First-principles data

| crystal | space group | method | remark | reciprocal of the direction-averaged inverse hole effective mass [m0] |
|---|---|---|---|---|
| tetragonal Ba2BiCa2PS | I4mm | PBEsol | doubtful | 0.196 |